Computed values

* trigonal BiBr12Cs4Ta (space group P-3m1): DFT (PBE) energy of formation -1.43 eV/atom
* rhombohedral Ge2InSbSe5 (space group R3m): MACE-MPA-0 (machine-learned potential) (remark: doubtful: it includes the strain energy of another functional's geometry) energy of formation -0.30 eV/atom
* BaCoHfO4 (space group I4mm): DFT-LDA (remark: doubtful: it includes the strain energy of another functional's geometry) energy of formation -2.77 eV/atom
* monoclinic ordered Mg0.75Zn0.25O (space group Cm): AM05 (remark: doubtful: it includes the strain energy of another functional's geometry) energy of formation -2.26 eV/atom
* ZrWN2 (space group P-6m2): DFT (PBEsol) energy of formation -1.04 eV/atom
* Sr2TiSnO6 (space group C2/m): SevenNet-0+D3(BJ) (machine-learned potential) energy of formation -2.83 eV/atom
* Br3ClFeMg, atomically thin sheet: WC (remark: doubtful: it includes the strain energy of another functional's geometry) energy of formation -1.21 eV/atom
* monoclinic PtTe4V (space group P2/m): r2SCAN meta-GGA (remark: doubtful: it includes the strain energy of another functional's geometry) energy of formation -0.38 eV/atom
* CuSi4 (space group Ccce): r2SCAN meta-GGA energy of formation 0.40 eV/atom
* monoclinic CaCd2O4Zn (space group Pm): PBE+D4 (remark: doubtful: it includes the strain energy of another functional's geometry) energy of formation -1.60 eV/atom
* rock salt gallium monoarsenide (space group Fm-3m): r2SCAN meta-GGA energy of formation -0.04 eV/atom; vs measured: GaAs (zincblende, F-43m): formation enthalpy -74 kJ/mol, or -0.383 eV/atom
* WReS2Se2 (space group P3m1): PET-OMat-S (machine-learned potential) (remark: doubtful: it includes the strain energy of another functional's geometry) energy of formation -0.43 eV/atom